| compound | space group | case | method | reflectance at 633 nm [%] | plasmonic quality −ε1/ε2 at 633 nm | lightness L* | redness a* | yellowness b* | chroma C* |
|---|---|---|---|---|---|---|---|---|---|
| Ni2 O4 Y1 | I41/a, #88 | wavelength: 633, thickness: 10 | DFT-r2SCAN | 23 | 0.00 | 58 | -3 | -6 | 7 |